Computed values

| compound | space group | case | functional | remark | result |
|---|---|---|---|---|---|
| WMoSeTe3 | Pmn21 | two-dimensional crystal, 1-layer slab | MVS | - | harmonic average of the effective mass of holes over crystal directions 0.548 m0 |
| Ga4SeS3 | Cm | - | HSE06+D3(BJ) | - | harmonic average of the effective mass of holes over crystal directions 0.389 m0; arithmetic mean of the Voigt and Reuss shear moduli 25.63 GPa; VRH Young's modulus 63.34 GPa; maximum zone-centre vibrational frequency of the computational cell 372.9 1/cm; mixing enthalpy with respect to R3m GaSe and R3m GaS 5.494 meV per atom; Poisson's ratio (Voigt–Reuss–Hill average) 0.236 |
| IrPTe | P21/c | - | vdW-DF-C09 | - | harmonic average of the effective mass of holes over crystal directions 0.354 m0 |
| Cu2SiS2Se | Imm2 | - | DFT (PBEsol) | doubtful: the gap is so narrow that the bands may be inverted | harmonic average of the effective mass of holes over crystal directions 0.245 m0 |
| BaSrSnO4 | Cmcm | - | PBEsol+D3 | doubtful | harmonic average of the effective mass of holes over crystal directions 1.360 m0 |
| InAl2P2As | I-4m2 | - | r2SCAN+D4 | - | harmonic average of the effective mass of holes over crystal directions 0.284 m0 |
| SrAs2S6 | P-31m | - | rVV10 | doubtful: the gap is so narrow that the bands may be inverted | harmonic average of the effective mass of holes over crystal directions 1.613 m0 |
| K2MgSnTe4 | I-42m | - | DFT-LDA | - | harmonic average of the effective mass of holes over crystal directions 0.546 m0 |
| CsAgCdTe2 | I-4m2 | - | OFR2 | - | harmonic average of the effective mass of holes over crystal directions 0.464 m0 |
| strontium zincate (SrZnO2) | Pna21 | - | vdW-DF-cx | doubtful | harmonic average of the effective mass of holes over crystal directions 4.828 m0 |
| AlPSiS | P3m1 | two-dimensional crystal, 1-layer slab | r2SCAN+D3(BJ)-ATM | - | harmonic average of the effective mass of holes over crystal directions 2.365 m0 |
| Sc2O2ClBr | Pmm2 | two-dimensional crystal, 1-layer slab | r2SCAN+D3(BJ) | - | harmonic average of the effective mass of holes over crystal directions 1.119 m0 |
| MgMn2O8 | P-3m1 | two-dimensional crystal, N = 3 layers | LDA+U | doubtful | harmonic average of the effective mass of holes over crystal directions 2.187 m0 |
| YSc2N3 | P21/m | - | DFT (r2SCAN) | - | harmonic average of the effective mass of holes over crystal directions 0.363 m0 |
| K2HfZrO6 | Cm | - | TASK | doubtful | harmonic average of the effective mass of holes over crystal directions 3.583 m0 |
| Ba2YO3F | P4/nmm | - | DFT-LDA | - | harmonic average of the effective mass of holes over crystal directions 1.154 m0 |